SOGGA gives tin incorporated on the arsenic sublattice (4-fold site) in orthorhombic Ba3PAs (space group #65) (1-in-6 replacement) (remark: doubtful: the moment doesn't fit the electron count, so bands are partly filled on this k-mesh) a net spin moment of the cell of 0.756 μB and a largest spin moment on one atom of 0.205 μB.